With r²SCAN+SOC, we obtain for NaTl2AlBr6 (space group P-3m1) a valence spin splitting of 0.00 meV, a valence spin splitting coefficient α of 0.00 eV Å, a conduction spin splitting of 0.00 meV and a conduction spin splitting coefficient α of 0.00 eV Å.
With r²SCAN+rVV10, we obtain for Tl3Cd2UTe6 (space group C2/m) an electrons per atom (filled shells, Tl 6s) of 1.9, a band centre from the valence band top (filled shells, Tl 6s) of -4.70 eV, an electrons per atom (filled shells, Tl 6p) of 1.1, an electrons per atom (filled shells, Cd 4d) of 10, a band centre from the valence band top (filled shells, Cd 4d) of -8.52 eV and an electrons per atom (filled shells, U 6d) of 2.6.